DFT results

Compound, Symmetry, System, expt., Functional, Remark, Specific surface energy [J m-2]
chalcopyrite As2CdGe, -, "(110) facet, t_film = 6.4 Å", -, r2SCAN, -, 0.59
B20 NiSi, P213, "(001) facet, t_film = 4.5 Å", -, vdW-DF2, doubtful: it includes the strain energy of another functional's geometry, 0.49
In, Fm-3m, "(001) facet, t_film = 21.1 Å", "In (I4/mmm): mean surface energy 0.674 J/m² (high temperature, near melting point)", LDA, doubtful: it includes the strain energy of another functional's geometry, 0.53
ordered PbTe0.25S0.25Se0.5, P4mm, "(110) facet, t_film = 6.1 Å", -, PBEsol, -, 0.16
AlAu, P21/m, "(010) facet, t_film = 5.2 Å", -, PBE, -, 0.95
O2Sn, P3221, "(0001) facet, t_film = 6.3 Å", -, PBEsol, -, 0.85
corundum-type In2S3, -, "(0001) facet, t_film = 11.6 Å", -, LDA, -, 0.29
Ga9Ta2Zr, C2/m, "(100) facet, t_film = 13.8 Å", -, PBEsol, -, 1.44
InN3Sc2, I4/mmm, "(110) facet, t_film = 9.1 Å", -, SevenNet-0 (machine-learned potential), -, 0.87
HfPtSi2, Pmc21, "(010) surface, 13.6 Å film", -, PET-MAD-S 1.6 (machine-learned potential), -, 2.99
lautite (CuAsS), Pnma, "(010) surface, 3.8 Å film", -, PET-OMAD-S (machine-learned potential), -, 0.41
Fe2Ni3, C2/m, "(100) facet, t_film = 10.6 Å", -, LDA, -, 3.02
LiCuS2, Pnnm, "(100) surface, 5.8 Å film", -, PBE, doubtful: it includes the strain energy of another functional's geometry, 0.19
MnP-type SV, -, "(100) facet, t_film = 8.8 Å", -, PBEsol, doubtful: it includes the strain energy of another functional's geometry, 1.42
MoP, P-6m2, "(11-20) surface, 9.6 Å film", -, PBE, doubtful: it includes the strain energy of another functional's geometry, 2.46
ordered CdS0.5Te0.5, P3m1, "(11-20) facet, t_film = 8.6 Å", -, SevenNet-l3i5 (machine-learned potential), -, 0.15
ordered Zr0.2Ti0.8N, Immm, "(001) facet, t_film = 22.7 Å", -, MACE-MPA-0 (machine-learned potential), -, 2.40
CdCl2, Pnnm, "(001) facet, t_film = 3.9 Å", -, r2SCAN, -, 0.17
zinc-blende CdSe, F-43m, "(110) surface, 8.8 Å film", -, PET-OMat-S+D3(BJ) (machine-learned potential), -, 0.44
NiAs-type STi, -, "(10-10) facet, t_film = 11.3 Å", -, PET-OMAD-S (machine-learned potential), -, 1.08
anticotunnite Cs2Se, -, "(001) facet, t_film = 16.0 Å", -, r2SCAN, -, 0.19
L12 Au3Ni, -, "(111) facet, t_film = 9.1 Å", -, PET-OMAD-S (machine-learned potential), -, 1.16
Ag2KSbTe4, I-42m, "(100) facet, t_film = 11.0 Å", -, RPBE, doubtful: it includes the strain energy of another functional's geometry, 0.06
Cd2MgSeTe2, Cm, "(010) facet, t_film = 4.5 Å", -, PET-OMAD-S (machine-learned potential), -, 0.26